Computed values

| Compound | Space group | Case | Method | Remark | Result | expt. |
|---|---|---|---|---|---|---|
| magnesium metagermanate | P-31c, No. 163 | - | r²SCAN | - | formation energy from the elements -2.30 eV atom⁻¹ | MgGeO3 (phase not stated): formation enthalpy = -1208.3 kJ/mol (298 K) |
| MgC2 | P42/mnm | (001) surface | band alignment in G0W0 (on r2SCAN's bands) | the crystal distorts in a learned potential | ionization energy (G0W0) 7.93 eV; depth of the G0W0 conduction band minimum below the vacuum level at the most stable surface 3.19 eV | - |
| monoclinic Gd4Al2O9 | - | - | HSE06 | - | calculated min. direct gap 5.76 eV | - |
| AgHfF7 | P21 | (101) surface | HSE06, as a correction to r2SCAN+rVV10 | a learned potential puts a cut that couldn't be used 0.09 J/m² lower | HSE06-calculated ionization energy (IE) 10.89 eV; hybrid-functional (HSE06) electron affinity at the most stable facet 8.15 eV | - |
| (10-16)-oriented B2AsP surface | P3m1, No. 156 | - | r²SCAN | may be polar | E_surf 1.85 J m⁻² | - |
| NiPtSi2 | Pmc21 | (010) surface, no spin | r²SCAN | - | E_surf 1.75 J m⁻² | - |
| NaRhSi2O6 | C2/c | - | r²SCAN | - | net magnetic moment μ 0.00 μB/atom | - |
| CuI | Pnma | - | HSE06 | - | calculated min. direct gap 2.60 eV; calculated energy gap including spin-orbit interaction 2.41 eV | CuI (F-43m): band gap = 2.95 eV (298 K); CuI (γ, F-43m): band gap = 3.1 eV (direct) |
| GeSi17C18 | Cm, No. 8 | - | HSE06+D3 | - | formation energy from the elements -0.31 eV atom⁻¹ | - |
| Al3TaN4 | P63/mmc, No. 194 | - | r2SCAN, at 300 K with vibrations | - | vibrationally corrected r²SCAN volume at 300 K 8.94 A^3/atom | - |
| RePt3 | R-3m, No. 166 | - | r²SCAN | - | mean atomic volume 15.1 A^3/atom | - |
| Cs3In2AlTe6 | I4/mcm, No. 140 | - | the study of doping limits (r2SCAN+rVV10, against HSE06's band edges) | - | p-type dopability limit above the valence band edge -0.42 eV; EC − EF at the n-type doping limit 0.09 eV; max(n-type doping limit below CBM, p-type doping limit above VBM) 0.09 eV | - |